Within r2SCAN, yttrium nickel gallium silicide (Y3NiGa3Si2) (P-62m) is found to have a density ρ of 5.833 g/cm^3, an average nearest-neighbor distance ⟨d_NN⟩ of 2.681 Å, a lattice parameter along the a axis of 6.851 Å, a c-axis lattice parameter of 4.137 Å and a mean distance d_avg of the 9 nearest atoms from the Ni site of 2.664 Å. Within r2SCAN, scandium zirconium vanadium phosphide (ScZrV2P2) (I4mm) is found to have a density ρ of 5.412 g/cm^3, an average nearest-neighbor distance ⟨d_NN⟩ of 2.568 Å, a lattice parameter along the a axis of 3.641 Å, a c-axis lattice parameter of 13.88 Å and a mean distance d_avg of the 9 nearest atoms from the P site of 2.613 Å. Within PBEsol, the Ru-Pt compound RuPt (R-3m) is found to have a density ρ of 17.30 g/cm^3, an average nearest-neighbor distance ⟨d_NN⟩ of 2.634 Å, a lattice parameter along the a axis of 2.705 Å, a c-axis lattice parameter of 26.91 Å and a mean distance d_avg of the 12 nearest atoms from the Ru site of 2.683 Å. Within r2SCAN, the Ta-Rh compound TaRh (P4/mmm) is found to have a density ρ of 15.10 g/cm^3, an average nearest-neighbor distance ⟨d_NN⟩ of 2.782 Å, a lattice parameter along the a axis of 2.856 Å, a c-axis lattice parameter of 3.827 Å and a mean distance d_avg of the 12 nearest atoms from the Ta site of 2.807 Å. Within r2SCAN, zirconium niobium nitride (Zr3NbN4) (Pm-3m) is found to have a density ρ of 7.487 g/cm^3, an average nearest-neighbor distance ⟨d_NN⟩ of 2.271 Å, a lattice parameter along the a axis of 4.543 Å, an average nearest-neighbor distance around Zr (CN = 6) of 2.271 Å and an average nearest-neighbor distance around Nb (CN = 6) of 2.271 Å. Within r2SCAN+D3(BJ), P2 Te1 Zn1 (R3m) is found to have a density ρ of 4.913 g/cm^3, an average nearest-neighbor distance ⟨d_NN⟩ of 2.406 Å, a lattice parameter along the a axis of 3.819 Å, a c-axis lattice parameter of 20.47 Å and a mean distance between the P site and its first-shell neighbors of 2.400 Å. Hf1 S4 Se2 V2 (P-3m1) was studied in r2SCAN+D3(BJ), where its density ρ equals 5.184 g/cm^3, its average nearest-neighbor distance ⟨d_NN⟩ equals 2.450 Å, its lattice parameter along the a axis equals 3.452 Å, its c-axis lattice parameter equals 17.58 Å and its mean distance d_avg of the 6 nearest atoms from the V site equals 2.452 Å. lanthanum yttrium aluminum carbide (La5YAl2C2) (I4/mmm) was studied in r2SCAN, where its density ρ equals 5.190 g/cm^3, its average nearest-neighbor distance ⟨d_NN⟩ equals 2.770 Å, its lattice parameter along the a axis equals 7.365 Å, its c-axis lattice parameter equals 10.16 Å, its average nearest-neighbor distance around Y (CN = 2) equals 2.459 Å and its average nearest-neighbor distance around La (CN = 2) equals 2.609 Å. Al3 B1 N4 (R3m) was studied in r2SCAN, where its density ρ equals 3.283 g/cm^3, its average nearest-neighbor distance ⟨d_NN⟩ equals 1.762 Å, its lattice parameter along the a axis equals 2.982 Å, its c-axis lattice parameter equals 29.11 Å and its mean distance between the N site and its first-shell neighbors equals 1.820 Å. VB3 (R-3m) was studied in r2SCAN, where its density ρ equals 4.112 g/cm^3, its average nearest-neighbor distance ⟨d_NN⟩ equals 1.848 Å, its lattice parameter along the a axis equals 5.177 Å, its c-axis lattice parameter equals 8.703 Å and its mean distance d_avg of the 12 nearest atoms from the V site equals 2.256 Å. Within r2SCAN, Ba2 O5 Si1 Sr1 (I4/mcm) is found to have a density ρ of 5.398 g/cm^3, an average nearest-neighbor distance ⟨d_NN⟩ of 2.100 Å, a lattice parameter along the a axis of 7.202 Å, a c-axis lattice parameter of 11.16 Å, an average nearest-neighbor distance around Ba (CN = 8) of 2.781 Å and an average nearest-neighbor distance around Sr (CN = 8) of 2.935 Å. ordered Ba2ZnSb0.5As0.5Bi (Cm) was studied in r2SCAN, where its density ρ equals 5.783 g/cm^3, its average nearest-neighbor distance ⟨d_NN⟩ equals 2.932 Å, its lattice parameter along the a axis equals 19.98 Å, its b-axis lattice constant equals 4.695 Å, its c-axis lattice parameter equals 7.929 Å and its angle β between the conventional lattice vectors a and c equals 90.06 °. ilmenite-type CaPbO3 (R-3) was studied in r2SCAN, where its density ρ equals 6.783 g/cm^3, its average nearest-neighbor distance ⟨d_NN⟩ equals 2.183 Å, its lattice parameter along the a axis equals 5.711 Å, its c-axis lattice parameter equals 15.36 Å and its mean distance d_avg of the 6 nearest atoms from the Pb site equals 2.201 Å. As1 Bi1 Rb4 Sb4 (Fmm2) was studied in r2SCAN, where its density ρ equals 4.300 g/cm^3, its average nearest-neighbor distance ⟨d_NN⟩ equals 3.142 Å, its lattice parameter along the a axis equals 9.514 Å, its b-axis lattice constant equals 11.04 Å, its c-axis lattice parameter equals 16.37 Å and its mean distance between the Rb site and its first-shell neighbors equals 3.884 Å. the W-Ta compound W2Ta (Cmcm) was studied in r2SCAN, where its density ρ equals 18.41 g/cm^3, its average nearest-neighbor distance ⟨d_NN⟩ equals 2.732 Å, its lattice parameter along the a axis equals 3.206 Å, its b-axis lattice constant equals 13.63 Å, its c-axis lattice parameter equals 4.528 Å and its mean distance d_avg of the 8 nearest atoms from the Ta site equals 2.795 Å. Within r2SCAN, niobium tungsten molybdenum silicide (NbWMo2Si8) (P4/mmm) is found to have a density ρ of 7.018 g/cm^3, an average nearest-neighbor distance ⟨d_NN⟩ of 2.608 Å, a lattice parameter along the a axis of 3.217 Å, a c-axis lattice parameter of 15.85 Å and a mean distance d_avg of the 10 nearest atoms from the Nb site of 2.670 Å.